Simulation summary

According to HSE06, Al2Sr3O5F2 (space group I4/mmm) has a ΔHf of -3.29 eV per atom.
According to r²SCAN, a GaFe3B4(110) slab (space group Pmmm) has a surface formation energy of 1.48 J/m^2.
At the r²SCAN level, NiZr2Si4SbTe (space group P4mm) shows a ΔHf of -0.64 eV per atom.
According to r²SCAN, Ni5Ge3 (space group I4/mmm) has a rigidity modulus of 31 GPa and a Young modulus of 88 GPa.